Simulation summary

When Cu substituting for Ni at the Σ5 (210)[001] symmetric tilt grain boundary in fluorite NiSi2 (substituting for Ni on the boundary plane, one solute atom per 1.30 nm²) is calculated with r2SCAN (remark: not checked against measurements), the segregation energy relative to a substitutional site in bulk NiSi₂ (negative = favorable segregation) is -0.75 eV.
We ran r2SCAN on P substituting for Ni at the metastable form of the coincidence interface of Si-terminated NiSi2(111) with N-terminated TiN(111) (solute occupying an Ni site 1.6 Å from the interface plane, one per 0.88 nm², surface cells matched 7:12, rotated by 10.9°, TiN strained -2.8% and -2.8%) (remark: not checked against measurements; an idealized interface, with no sites tried inside the TiN; the clean interface may be only metastable) and found that its segregation energy relative to a substitutional site in bulk NiSi₂ (negative = favorable segregation) is -2.85 eV.